GGA-PBE run on ScAg2Al (space group Fm-3m), (110) surface, 6.9 Å film finished: electronic DOS in a window of about ±0.2 eV centered on the Fermi energy = 0.585 states/eV per atom
GGA-PBE run on Na3MnCPO7 (space group P21/m) finished: electron band mass = 0.54 m_0
GGA-PBEsol run on tetragonal molybdenum dioxide(001), 7.9 Å thick film finished: γ_surf = 1.27 J/m^2
r²SCAN0 run on Rh3LiNa2O6(010) (space group C2/m), 9.4 Å thick film finished: theoretical lowest direct bandgap = 2.288 eV
SCAN run on PdNiPt2Si4 (space group Pm) (remark: doubtful: it includes the strain energy of another functional's geometry) finished: heat of formation = -0.69 eV per atom
rSCAN run on ordered In0.5Al0.5Sb(11-20) (space group P3m1), 8.9 Å thick film (remark: doubtful: it includes the strain energy of another functional's geometry) finished: γ_surf = 0.44 J/m^2
SevenNet-l3i5 (machine-learned potential) run on CuZnCdMgO4 (space group Pm) finished: K0 = 102 GPa
GGA-PBEsol run on YTaO4 (space group P21), (001) surface, 5.3 Å film finished: γ_surf = 1.83 J/m^2
GGA-PBE run on ordered Sn0.75Si0.25O2 (space group C2/m), neutral tin monovacancy (V_{Sn}) (site 1 of 2), 36-site supercell finished: average displacement of first-nearest-neighbor atoms away from the defect site = 0.078 Å, largest displacement of a host atom = 0.383 Å
LAK run on HfSnS3Se (space group P3m1), neutral Se interstitial, 24-atom cell, from the pure elements (remark: doubtful: it includes the strain energy of another functional's geometry) finished: formation energy E_f = 3.33 eV
HSE06@PBE run on demicheleite-(I) (bismuth sulfide iodide), (010) facet, 8.3 Å thick film finished: theoretical electronic band gap = 2.77 eV [experimental value: bulk BiSI (Pnma): optical gap = 1.58 eV (light polarised E perpendicular to c)]
r²SCAN+D3(BJ) run on aluminium niobate(010) (space group Pbcn), 11.3 Å thick film finished: E_vac − E_VBM = 7.13 eV
PET-MAD-S 1.6 (machine-learned potential) run on AuCuSn2 (space group P-3m1) finished: average volume per atom = 20.7 Å3/atom
PET-OMat-S (machine-learned potential) run on titanium(IV) sulfide(110) (space group I-42d), 7.6 Å thick film (remark: doubtful: the cells may differ in a second way, such as a distortion that only some of them made, so their differences needn't come from the stated change) finished: γ_surf = -0.08 J/m^2
GGA-PBEsol run on zirconium oxide(100) (space group P4_2/nmc), 21.7 Å thick film finished: E_vac − E_VBM = 5.96 eV
GGA-PBEsol run on CSi3 (space group P-4m2) finished: electronic DOS in a window of about ±0.4 eV centered on the Fermi energy = 0.152 states/eV per atom
HSE06@PBE run on rutile germanium oxide finished: theoretical electronic band gap = 3.02 eV [experimental value: band gap = 4.68 eV (rutile)]
PET-MAD-S 1.6 (machine-learned potential) run on MgCdZn3O5 (space group R3m), Sn substituting for Cd, 1 in 4 finished: ΔE_sub = 0.04 eV
r²SCAN run on indium(III) nitride, (10-10) surface slab, thickness of about 12 Å, with substitution of the outermost In by Ga finished: electron affinity = 5.07 eV
GGA-PBE run on ordered PtSe0.5S0.5Te, 2D form (remark: doubtful: it includes the strain energy of another functional's geometry) finished: enthalpy of mixing from the two-dimensional end members PtSeTe and PtSTe of the same structure type = -2.067 meV atom⁻¹
GGA-PBEsol run on Al4Mg(001) (space group C2/m), 12.5 Å thick film finished: electronic DOS in a window of about ±0.2 eV centered on the Fermi energy = 0.407 states/eV per atom
GGA-PBE run on hcp cobalt(10-10) (space group P6_3/mmc), 10.8 Å thick film finished: electronic DOS in a window of about ±0.2 eV centered on the Fermi energy = 0.952 states/eV per atom, DOS spin polarization near EF = -68.96 %, largest atomic spin magnetic moment = 1.803 μ_B
r²SCAN run on Al7AsSb6 (space group R3m), neutral aluminum monovacancy (V_{Al}) (site 3 of 7), 42-site supercell finished: average displacement of first-nearest-neighbor atoms away from the defect site = -0.176 Å, largest displacement of a host atom = 0.217 Å
DFT-LDA run on Al3PAs2 (space group Imm2) finished: unit cell dimension a = 3.937 Å, b = 11.81 Å, cell length c = 5.568 Å